Mn2Pt6B [Fm-3m] by DFT (r2SCAN) => volumetric mass density 16.35 g/cc, signed distance to the hull of all other phases (positive above) -38 meV/atom, cohesive energy of the solid 5.73 eV per atom, DOS(E_F) 0.41 per eV per atom
rhombohedral La3InO6 [R-3] by DFT (r2SCAN) => magnetization M 0.00 μ_B/atom
hexagonal Ca5V3O13 [P6_3/m] by DFT (r2SCAN) => volumetric mass density 3.21 g/cc, signed distance to the hull of all other phases (positive above) 9 meV/atom, cohesive energy of the solid 5.94 eV per atom
orthorhombic ordered MgTe0.75S0.25 [Pmm2], P dopant on a S site by the study of a defect (r²SCAN+rVV10, against HSE06's band edges, with one trapped carrier's self-interaction removed) => ΔH_f of the defect at E_F = E_VBM + E_g/2 in its most favorable growth limit 0.54 eV, E_form (lowest-energy defect site, midgap E_F, growth conditions favouring the defect) 0.54 eV
hexagonal sodium thallide (NaTl) [P6_3/mmc], (0001) surface by r²SCAN+rVV10 => work function 2.26 eV
hexagonal Ti3V2Ge3 [P6_3/mcm], (0001) surface by DFT (r2SCAN) => adsorption energy of intact NH3 (r²SCAN) -1.12 eV
orthorhombic Ir2Si [Pnma] by DFT (r2SCAN) => mean atomic volume 13.4 Å3/atom
chalcopyrite BeSnAs2 by r²SCANh => calculated smallest valence-to-conduction band separation at the same k-point 1.66 eV, calculated fundamental gap including spin–orbit effects 1.33 eV, volumetric mass density 5.21 g/cc, signed distance to the hull of all other phases (positive above) -75 meV/atom
β-thorium(IV) silicate, (010) surface by DFT (r2SCAN) => specific surface energy 0.91 J/m²
Ag4BiIn3(SeO4)8 [C2/m] by r²SCANh => magnetization M 0.00 μ_B/atom
cubic CaLa12Ni6 [Im-3] by r²SCAN+rVV10 => mean atomic volume 28.9 Å3/atom
rhombohedral Y4Zn3In [R-3m], (01-18) surface by DFT (r2SCAN) => work function 3.64 eV
Ca7Sn16WO32 [P1] by hybrid DFT (HSE06) => calculated energy band gap 0.41 eV
trigonal Cd3Te2S [P3m1] by an optimally tuned hybrid (PBE-based, with a spin-orbit correction) => calculated E_g^dir − E_g (optimally tuned hybrid) 0.00 eV
tetragonal Li2Pd2H [P4/mmm] by r²SCAN+rVV10 => mean atomic volume 11.3 Å3/atom
tetragonal TiIr [P4/mmm] by DFT (r2SCAN) => magnetization M 0.00 μ_B/atom
rhombohedral CaNbF6 [R-3m] by hybrid DFT (HSE06) => calculated energy band gap 2.24 eV
Cs3K [P63/mmc], (11-22) surface by r²SCAN+rVV10 (remark: perhaps lowered by a distortion) => specific surface energy 0.11 J/m²
orthorhombic Y3Ag [Pnma] by DFT (r2SCAN) => elongation of the equilibrium crystal habit 1, flatness of the Wulff polyhedron 1.037, percentage of total facet area from the dominant form in the equilibrium morphology 18 %, average surface energy of the equilibrium crystal shape 1.12 J/m², ΔE_f (5 nm particle) 0.118 eV per atom, sphericity (Wulff construction) 0.97
orthorhombic LaGaOSe2 [Pca2_1] by DFT (r2SCAN) => hydrogenic donor ionization energy E_D 118.7 meV, effective donor Bohr radius a_D 4.0 Å, static relative permittivity ε_r screening a point charge 15.6
cubic Sm3Au3Sb4 [I-43d], (411) surface by DFT (r2SCAN) => specific surface energy 0.98 J/m²
Ti4Ge3Si [P21/m] by DFT-PBEsol => volumetric mass density 5.92 g/cc, signed distance to the hull of all other phases (positive above) 28 meV/atom, DOS(E_F) 0.23 per eV per atom
BiIn(BO3)2 [C2] by G₀W₀@r²SCAN => calculated direct–fundamental quasiparticle gap difference (G₀W₀, electron–hole interaction neglected) 0.38 eV
hexagonal ThAl2 [P6_3/mmc] by r²SCAN+rVV10 => volumetric mass density 7.40 g/cc, cohesive energy of the solid 5.07 eV per atom, DOS(E_F) 0.555 per eV per atom; vs experiment: ThAl2 (AlB2 type, P6/mmm): density 6.84 g/cm³ (powder, experimental density)